DFT results

Compound & Symmetry & Method & Energy relative to the Cm structure [meV/atom] \\
\hline
MgZn$_{2}$O$_{3}$ & P$\bar{3}$m1 & PBEsol & 25.49 \\
2H-SiC & P63mc & MEAM (force field) & -285.2 \\